Simulation summary

Formula, Symmetry, Theory, Remark, Magnetic moment [μB/atom]
orthorhombic SrMnO2, Cmc21, DFT (r2SCAN), -, 0.0
Cu2MnFeO4, P-1, r²SCAN+U, -, 0.0
Rh2ZrO5, C2/c, DFT (r2SCAN), -, 0.0
trigonal BaGaGe, P3m1, DFT (r2SCAN), -, 0.0
CaV4CoInSi, Cmcm, DFT (r2SCAN), -, 0.0
tetragonal Zr3MoN5, P-4, DFT (r2SCAN), -, 0.0
tetragonal Fe5Al8, P4/mmm, DFT (r2SCAN), the magnetic order is undecided, 0.2
monoclinic SrScRhS4, P21/m, DFT (r2SCAN), -, 0.0
monoclinic BaFeSbSe4, P21/c, DFT (r2SCAN), -, 0.0
PbV4O9, P4/n, r²SCAN+U, -, 0.0
monoclinic V3As2Se3, C2/m, r²SCAN+rVV10, -, 0.0
monoclinic Hf2ON2, C2/c, hybrid DFT (HSE06), -, 0.0